Calculated properties

PBEsol on HSE06 geometries predicts that interstitial H complexed with interstitial H in rutile titanium dioxide (charge +1, spin 1/2, about C1 symmetry, nucleus: O with 3 Ti at 1.89 to 2.04 Å, 2.04 Å from the atom with the most spin) (remark: this charge is never the stable one) has an isotropic ¹⁷O HFCC of 3.69 MHz, a ¹⁷O anisotropic HFCC A_aniso (A∥ = A_iso + 2A_aniso) of -1.53 MHz, a ¹⁷O quadrupole coupling constant of 1.01 MHz and an integrated spin magnetization in the atom's Voronoi volume of 0.010 electrons.

RPBE//rev-vdW-DF2 gives N2O adsorbed on Ru(0001) precovered with 1.9 (EtCp) per nm² (1.59 nm² cell) (remark: the same calculation in rev-vdW-DF2 missed its lab check on clean surfaces) an adsorption energy E_ads (negative = bound) of -0.08 eV.